Calculated properties

| Formula | Space group | Theory | Mixing energy relative to Ba3GeO5 and Ba3SiO5 in the I4/mcm structure [meV per atom] |
|---|---|---|---|
| Ba6SiGeO10 | I-42m | GGA-PBE | 2.496 |